DFT results

With r²SCAN, we obtain for orthorhombic Nb11Fe (Immm) a DOS within ~0.4 eV of E_F of 1.099 states/eV per atom.
With PBEsol, we obtain for tetragonal HfGeSe4 (I4_1/a) (under uniaxial strain of +1.2% in the [100] direction) a DOS within ~0.4 eV of E_F of 0.290 states/eV per atom, a strain energy of 0.879 meV atom⁻¹ and a longitudinal stress in uniaxial tension (+) or compression (−) of 1.008 GPa.
With AM05, we obtain for monoclinic BaMgCu2 (C2/m) a DOS within ~0.4 eV of E_F of 0.534 states/eV per atom.
With OFR2, we obtain for tetragonal Ta8Si3C (P422) a DOS within ~0.4 eV of E_F of 0.523 states/eV per atom.
With optB86b-vdW, we obtain for orthorhombic SrCu2O3 (Pmmn) a DOS within ~0.4 eV of E_F of 0.302 states/eV per atom.
With PBEsol+D3(BJ), we obtain for InGa3Sb2As2 (Pmm2) a DOS within ~0.4 eV of E_F of 0.052 states/eV per atom.
Calculations on Mg8Cu2AlZn (P422) (-1% uniaxial strain along [001]) with HSE06 yield a DOS within ~0.4 eV of E_F of 0.318 states/eV per atom.
With HISS, we obtain for monoclinic V2Pd8NiRu (C2/m) a DOS within ~0.4 eV of E_F of 0.610 states/eV per atom.
Calculations on trigonal V3MoS5Se3 (P3m1) (in the W3MoS5Se3 lattice) with optB86b-vdW yield a DOS within ~0.4 eV of E_F of 0.392 states/eV per atom, a near-E_F spin polarization of -15.61 % and a largest local magnetic moment (spin contribution) of 0.778 Bohr magnetons.
With SOGGA11, we obtain for monoclinic Ti2MoZr6N3 (C2/m) (under uniaxial strain of -3% in the [010] direction) a DOS within ~0.4 eV of E_F of 0.715 states/eV per atom, a strain energy of 6.647 meV atom⁻¹ and a longitudinal stress in uniaxial tension (+) or compression (−) of -3.812 GPa.
With LDA, we obtain for MgGeSe3 (R-3) a DOS within ~0.4 eV of E_F of 0.246 states/eV per atom.
With r²SCAN, we obtain for monoclinic Nb6C3N2 (C2/m) a DOS within ~0.4 eV of E_F of 0.382 states/eV per atom.